With transition-state theory on r2SCAN-D4//PBE0-D3(BJ), we obtain for the gas-phase reaction GaEt3 + H2O → GaEt2(OH) + C2H6 (remark: not checked against measurements; the barrier from the reactants' complex may be much higher) a log10 k_eff (s⁻¹) per molecule at 100 Pa co-reactant pressure and 200 °C of -0.5, a log10 k_eff (s⁻¹) per molecule at 100 Pa co-reactant pressure and 300 °C of 0.0 and a log10 k_eff (s⁻¹) per molecule at 100 Pa co-reactant pressure and 400 °C of 0.4.
With transition-state theory on ωB97M(2)//PBE0-D3(BJ), we obtain for the gas-phase reaction MoO2Cl2 + NH3 → MoO2Cl(NH2) + HCl (remark: not checked against measurements; the barrier from the reactants' complex may be much higher) a log10 k_eff (s⁻¹) per molecule at 100 Pa co-reactant pressure and 200 °C of -5.4, a log10 k_eff (s⁻¹) per molecule at 100 Pa co-reactant pressure and 300 °C of -4.0 and a log10 k_eff (s⁻¹) per molecule at 100 Pa co-reactant pressure and 400 °C of -2.9.
Calculations on the gas-phase reaction Sn(NEtMe)4 + HF → SnF(NEtMe)3 + HNEtMe with transition-state theory on PBE0-D3(BJ) (remark: not checked against measurements; the reactants first form a complex; the barrier from the reactants' complex may be much higher) yield a log10 k_eff (s⁻¹) per molecule at 100 Pa co-reactant pressure and 300 °C of 6.7 and a log10 k_eff (s⁻¹) per molecule at 100 Pa co-reactant pressure and 400 °C of 6.0.
Calculations on the gas-phase reaction TiI4 + H2 → TiHI3 + HI with transition-state theory on ωB97M-V//PBE0-D3(BJ) (remark: not checked against measurements) yield a log10 k_eff (s⁻¹) per molecule at 100 Pa co-reactant pressure and 200 °C of -12.5, a log10 k_eff (s⁻¹) per molecule at 100 Pa co-reactant pressure and 300 °C of -9.4 and a log10 k_eff (s⁻¹) per molecule at 100 Pa co-reactant pressure and 400 °C of -7.3.